Computed values

C54-TiSi2 by PBEsol → maximum distance from Ti to its first-shell neighbors 2.751 Å
orthorhombic Ba3ZrTi2O9 (No. 25), -0.8% [010] uniaxial strain by PBEsol → maximum distance from Ti to its first-shell neighbors 2.036 Å, average strain perpendicular to the loading direction 0.249 %
monoclinic TiW3 (No. 10), +1.5% [001] uniaxial strain by LDA → maximum distance from Ti to its first-shell neighbors 2.719 Å, average strain perpendicular to the loading direction -0.511 %
monoclinic Ti4CN3 (No. 12), +2% equibiaxial strain in (010) by PBE → maximum distance from Ti to its first-shell neighbors 2.208 Å, out-of-plane strain normal to (010) -1.067 %
orthorhombic Pb2HfTiO6 (No. 25), -1% [010] uniaxial strain by PBEsol → maximum distance from Ti to its first-shell neighbors 2.037 Å, average strain perpendicular to the loading direction 0.352 %
monoclinic HfGe2TiO8 (No. 12), +2% equibiaxial strain in (010) by r²SCAN → maximum distance from Ti to its first-shell neighbors 2.079 Å, out-of-plane strain normal to (010) -1.134 %
orthorhombic TiO2 (No. 62), +1.5% equibiaxial strain in (001) by PBE → maximum distance from Ti to its first-shell neighbors 1.973 Å, out-of-plane strain normal to (001) -2.305 %
orthorhombic Pb2HfTiS6 (No. 25), at 4 gigapascals by PBE → maximum distance from Ti to its first-shell neighbors 2.462 Å, ΔV/V -11.02 %
monoclinic TiMo (No. 12), +2.25% [001] uniaxial strain by LDA → maximum distance from Ti to its first-shell neighbors 3.410 Å, average strain perpendicular to the loading direction -0.654 %
HfTi3O8 (C222), -3% biaxial strain in the (001) plane by PBEsol → maximum distance from Ti to its first-shell neighbors 2.015 Å, out-of-plane strain normal to (001) 3.431 %
monoclinic ZrTi3Si4 (No. 6), -3% [010] uniaxial strain by PBE → maximum distance from Ti to its first-shell neighbors 2.909 Å, average strain perpendicular to the loading direction 0.950 %
orthorhombic ZrTiGe2 (No. 51), -1% equibiaxial strain in (001) by PBEsol → maximum distance from Ti to its first-shell neighbors 3.138 Å, out-of-plane strain normal to (001) 1.147 %
orthorhombic BaPbTi2O6 (No. 25) by PBE → maximum distance from Ti to its first-shell neighbors 2.006 Å
monoclinic Ti3Ni3Al2 (No. 6), +2% [001] uniaxial strain by PBEsol → maximum distance from Ti to its first-shell neighbors 3.109 Å, average strain perpendicular to the loading direction -0.543 %
monoclinic HfZr2TiSi4 (No. 6), +1% equibiaxial strain in (001) by PBE → maximum distance from Ti to its first-shell neighbors 2.848 Å, out-of-plane strain normal to (001) -0.818 %
orthorhombic TiSi2O6 (No. 21), -3% equibiaxial strain in (001) by PBE → maximum distance from Ti to its first-shell neighbors 1.807 Å, out-of-plane strain normal to (001) 3.637 %
monoclinic Ti2Sn2S5Te3 (No. 6), +2.4% equibiaxial strain in (001) by PBE+D3(BJ) → maximum distance from Ti to its first-shell neighbors 2.516 Å, out-of-plane strain normal to (001) -2.295 %
monoclinic TiNb2N3 (No. 12), +1% equibiaxial strain in (001) by PBEsol → maximum distance from Ti to its first-shell neighbors 2.133 Å, out-of-plane strain normal to (001) -0.773 %
Ba3TaTi2O9 (Cmmm), -1% uniaxial strain along [001] by PBEsol → maximum distance from Ti to its first-shell neighbors 2.051 Å, average strain perpendicular to the loading direction 0.259 %
monoclinic Ti3SiO8 (No. 10), -2.4% equibiaxial strain in (001) by PBEsol → maximum distance from Ti to its first-shell neighbors 2.012 Å, out-of-plane strain normal to (001) 2.707 %
monoclinic Nb2TiWO8 (No. 8), +1.5% [001] uniaxial strain by r²SCAN → maximum distance from Ti to its first-shell neighbors 2.274 Å, average strain perpendicular to the loading direction -0.234 %
orthorhombic TiNbMo2 (No. 44) by PBE → maximum distance from Ti to its first-shell neighbors 3.192 Å
orthorhombic Ba2ZrTiO6 (No. 25), at 4 gigapascals by PBEsol → maximum distance from Ti to its first-shell neighbors 2.041 Å, ΔV/V -2.490 %
monoclinic TiMoPt2Ni2 (No. 12), +1% equibiaxial strain in (001) by PBE → maximum distance from Ti to its first-shell neighbors 2.807 Å, out-of-plane strain normal to (001) -1.088 %
orthorhombic Hf3TiO8 (No. 71), -3% [100] uniaxial strain by PBEsol → maximum distance from Ti to its first-shell neighbors 2.020 Å, average strain perpendicular to the loading direction 0.975 %
orthorhombic TiW2 (No. 65), +0.75% equibiaxial strain in (001) by PBE → maximum distance from Ti to its first-shell neighbors 3.199 Å, out-of-plane strain normal to (001) -0.846 %
orthorhombic TiZrGe (No. 63) by PBEsol → maximum distance from Ti to its first-shell neighbors 3.369 Å
Zr3NbTi4Si8 (Pmm2), +2.4% biaxial strain in the (010) plane by PBE → maximum distance from Ti to its first-shell neighbors 3.121 Å, out-of-plane strain normal to (010) -2.599 %
orthorhombic Al2TiO5 (No. 36), +3% [010] uniaxial strain by PBEsol → maximum distance from Ti to its first-shell neighbors 2.185 Å, average strain perpendicular to the loading direction -0.732 %
orthorhombic HfZr2TiO8 (No. 21) by PBEsol → maximum distance from Ti to its first-shell neighbors 2.018 Å
orthorhombic Ti3VSi8 (No. 38), -1.6% equibiaxial strain in (001) by r²SCAN → maximum distance from Ti to its first-shell neighbors 2.812 Å, out-of-plane strain normal to (001) 1.127 %
orthorhombic Pb2SnTiO6 (No. 38), -0.5% equibiaxial strain in (001) by PBEsol → maximum distance from Ti to its first-shell neighbors 2.314 Å, out-of-plane strain normal to (001) 0.860 %